[RPBE on r2SCAN geometries] molybdenum mononitride (Pnma), niobium-on-molybdenum substitution (remark: not checked against measurements; the perfect host can distort, which makes this less sure): solution energy of Nb relative to bulk Nb and bulk Mo = -1.17 eV
[PBEsol on r2SCAN geometries] interstitial W atom in normal-density a-SiO2 generated by bond switching, charge +1, Fermi level at mid-gap, mean over cells' lowest sites (remark: not checked against measurements; the glass is a bond-switching model; this method may prefer other sites): E_sol vs. bulk W = 6.08 eV, solution energy relative to an isolated W atom = -3.07 eV
[PBEsol on r2SCAN geometries] IrSi (Pnma), Cr on Ir's site (remark: not checked against measurements): solution energy of Cr relative to bulk Cr and bulk Ir = 1.12 eV
[optB86b-vdW on r2SCAN geometries] Zr (P63/mmc), V on Zr's site (remark: not checked against measurements): E_sol(V) vs. bulk V = 1.04 eV
[PBEsol on rescaled r2SCAN geometries] ZrSi2 (Cmcm), interstitial O, most stable site, O next to 1 Si and 1 Zr, O taken from H2O with release of H2 (remark: not checked against measurements): E_sol (no ZPE) = 1.50 eV, solution energy including r2SCAN zero-point energy = 1.29 eV
[r2SCAN] MoC (P-6m2), Pd on Mo's site, rich limits set by the pure elements or spontaneous vacancies, ignoring other compounds (remark: not checked against measurements): solution energy of Pd under Mo-rich conditions, relative to bulk Pd = 3.30 eV, solution energy of Pd under C-rich conditions, relative to bulk Pd = 2.87 eV
[r2SCAN+rVV10 on r2SCAN geometries] single Mo impurity atom in amorphous BN with sp² bonding, charge 0, mean over cells' lowest sites (remark: not checked against measurements; the glass is a bond-switching model; the glass settled further in some cells): E_sol vs. bulk Mo = 2.71 eV, solution energy relative to an isolated Mo atom = -3.28 eV
[PBEsol on r2SCAN geometries] Ta5N6 (P63/mcm), platinum interstitial (remark: not checked against measurements): E_sol(Pt) vs. bulk Pt = 5.47 eV
[r2SCAN+rVV10 on rescaled r2SCAN geometries] dititanium nitride (P42/mnm), bound S–vacancy pair, with the vacancy on the Ti site,, S next to 5 Ti and 4 N, including the vacancy's formation, S taken from S2 gas, removed Ti referred to the pure element (remark: not checked against measurements): E_sol (no ZPE) = 1.61 eV, solution energy including r2SCAN zero-point energy = 1.65 eV
[optB86b-vdW on r2SCAN geometries] hafnium monocarbide (Fm-3m), manganese interstitial (remark: not checked against measurements): E_sol(Mn) vs. bulk Mn = 6.51 eV
[PBEsol on r2SCAN geometries] RuAl (Pm-3m), Sc on Ru's site (remark: not checked against measurements): solution energy of Sc relative to bulk Sc and bulk Ru = 0.37 eV
[r2SCAN+rVV10 on rescaled r2SCAN geometries] rhodium silicide (Pnma), bound Ar–vacancy pair, with the vacancy on the Si site,, Ar next to 6 Rh and 4 Si, including the vacancy's formation, Ar taken from Ar gas, removed Si referred to the pure element (remark: not checked against measurements): E_sol (no ZPE) = 7.45 eV, solution energy including r2SCAN zero-point energy = 7.50 eV